AlNb3C2 (No. 194), -2% isotropic strain within the (0001) plane | CHGNet 0.3.0 (machine-learned potential) | strain energy: 5.922 meV/atom | mean in-plane stress σ_∥ (positive = tensile): -3.810 GPa
BiMn2Cl (No. 156), under 6 GPa | AM05 | highest spin magnetic moment among all atomic sites: 3.678 μB
BaCsI3 (No. 62), under uniaxial strain of -2.25% in the [001] direction, other dimensions fixed | r²SCAN | theoretical lowest direct bandgap: 4.149 eV
Ru2WTi (No. 123), -3% isotropic strain within the (001) plane | PW91 | mean density of states in a window of roughly ±0.2 eV centred on E_F: 0.674 states/eV per atom | average v_F: 5.062 10⁵ m/s
SnHgSiO (No. 160) | SevenNet-l3i5 (machine-learned potential) | elastic stiffness coefficient c44: 15.19 GPa | Voigt-Reuss-Hill Poisson ratio ν_VRH: 0.373 | longitudinal sound speed in the polycrystalline material: 3.339 km/s | transverse sound velocity v_t of the polycrystalline aggregate: 1.502 km/s | elastic Debye temperature θ_D: 175.2 K
Ru4Ge3Si (R3), -0.5% biaxial strain in the (0001) plane | PBE0@PBE (remark: doubtful: the step to a band edge, which was taken from another method's bands, may not hold here) | theoretical lowest direct bandgap: 0.857 eV
Al3In3N4P2 (No. 156) | LDA | mean density of states in a window of roughly ±0.4 eV centred on E_F: 0.089 states/eV per atom
PdCo5 (P-6m2) | GGA-PBEsol | mean density of states in a window of roughly ±0.2 eV centred on E_F: 0.942 states/eV per atom | electron spin polarization in an energy window around E_F: -64.24 % | highest spin magnetic moment among all atomic sites: 1.799 μB
Co4GeSi (No. 187) | r²SCAN | density: 8.653 g/cm^3 | average nearest-neighbor distance: 2.303 Å | cell length a: 3.904 Å | unit-cell parameter c: 4.891 Å | average distance from the Co site to the atoms in its nearest-neighbour shell: 2.508 Å
zinc-blende boron monophosphide (No. 216), -1% uniaxial strain parallel to [110] | GFN1-xTB (tight binding) | strain energy: 1.242 meV/atom | axial stress under uniaxial loading (tensile positive): -3.372 GPa
PbCaO2 (No. 51) | GGA-PBEsol | cell length a: 4.867 Å | b lattice parameter: 4.940 Å | unit-cell parameter c: 5.275 Å | density: 7.314 g/cm^3 | average nearest-neighbor distance: 2.319 Å
Ag3Co3Fe2 (No. 99) | AM05 | net magnetic moment μ: 1.33 μB/atom
Rb6TiVO7 (Pc) | PBE+U | highest spin magnetic moment among all atomic sites: 0.950 μB
Sn2Pt2S7Se (Cm) | GGA-PBEsol | volume per atom: 22.7 Å^3/atom
VTiGe2Si2 (No. 22), +0.8% uniaxial strain parallel to [100] | PET-OMAD-S (machine-learned potential) | volume per atom: 14.1 Å^3/atom
rutile ZnF2 (P42/mnm), -3% uniaxial strain along [001] | GW (G₀W₀@PBE) | theoretical energy band gap: 6.96 eV [measured: unstrained ZnF2 (P42/mnm): band gap 7.0 eV]
La2MnAlO6 (P4/mmm), at 12 GPa | CHGNet 0.3.0 (machine-learned potential) | volume per atom: 11.0 Å^3/atom
NbTiSe2Te2 (No. 6) | GGA-PBE | mean density of states in a window of roughly ±0.2 eV centred on E_F: 0.566 states/eV per atom
CSiO4 (P21) | MACE-MPA-0 (machine-learned potential) | volume per atom: 11.1 Å^3/atom
GaTlOSe (No. 25) | PW91 | theoretical energy band gap: 0.00 eV
Al4CuRh (No. 97), -1% uniaxial strain parallel to [001] | BLYP (remark: doubtful: the k-mesh, or the interpolation on it, may be too coarse) | mean density of states in a window of roughly ±0.2 eV centred on E_F: 0.376 states/eV per atom
CoPdB (No. 69) | PET-OMat-S (machine-learned potential) | wavenumber of the lowest-lying optical phonon at the Brillouin zone centre (negative if imaginary): -170.4 1/cm
ReMo3S8 (No. 44), +1.2% uniaxial strain parallel to [100] | LDA | mean density of states in a window of roughly ±0.4 eV centred on E_F: 0.246 states/eV per atom | strain energy: 1.406 meV/atom | axial stress under uniaxial loading (tensile positive): 2.159 GPa
Al2O2Se (I4/mmm) | GGA-PBE | wavenumber of the lowest-lying optical phonon at the Brillouin zone centre (negative if imaginary): -103.6 1/cm